CuPtF6(10-10) surface in R-3, No. 148, 7.2 Å thick
functional: r2SCAN
largest on-site spin moment: 0.969 μB